First-principles data

compound	system	theory	remark	result
OH-terminated α-cristobalite SiO$_2$(101) with 4.9 single Si-OH groups per nm²	band of the Si-O stretch of OH bonded to Ga and Si (mixed with the Si-O stretch of OH bonded to Hf and Si; one mode per cell) at the reacting site after the step Ga-O-H* + HfCl4 → Ga-O-HfCl3* + HCl (earlier: GaMe3 binds at O-H and loses Me as CH4, then H2O replaces the grafted group's Me with OH, releasing CH4 (twice)), A$_{cell}$ = 1.6 nm²	PBEsol	not checked against measurements; another conformer than in r2SCAN+rVV10; the product may have lower forms; rough, from few k-points	in-plane infrared intensity I$_x$ + I$_y$ per cell 370 km/mol
pristine Mo(110)	band of the bend of SiH bonded to four Mo (the higher in wavenumber of 2 such; one mode per cell) at the reacting site before the step SiH2* → SiH* + H* (earlier: SiH4 dissociates at its bond to H, then the fragment gives H to the face), A$_{cell}$ = 1.1 nm²	r2SCAN+rVV10	not checked against measurements	infrared intensity per cell for polarization perpendicular to the surface 2.5 km/mol
otherwise H-saturated Si(110) surface	band of the Si-H stretch of SiH bonded to three Si (4 modes per cell) at the reacting site after the step GeCl4(g) → GeCl3* + Cl* (at two bonded surface atoms (bare Si and bare Si)), A$_{cell}$ = 1.3 nm²	PBEsol	not checked against measurements; the product may have lower forms	infrared intensity per cell for polarization perpendicular to the surface 8.0 km/mol
bare Ru(0001)	band of the up-and-down vibration of H bonded to three Ru (mixed with the in-plane vibration of H bonded to three Ru; one mode per cell) at the reacting site after the step BH3 → BH2* + H*, 1.0 nm² cell	r2SCAN+rVV10	not checked against measurements; the product may have lower forms	infrared intensity per cell for polarization perpendicular to the surface 0.0 km/mol